Computed values

| formula | symmetry | functional | result |
|---|---|---|---|
| BrClMn | P3m1, #156 | HSE06+D3 | formation energy -1.55 eV per atom |
| AuS (gold sulfide) | C2/m, #12 | r2SCAN+rVV10 | magnetic moment 0.00 μB per atom |